First-principles data

When ordered Cu2SnSe1.5S0.5Te in P1 is calculated with r2SCAN meta-GGA, the compression modulus is 59 GPa.
When BaPbSO6 in P312 is calculated with r²SCAN+rVV10, the computed lowest direct band-gap energy E_dir is 1.986 eV.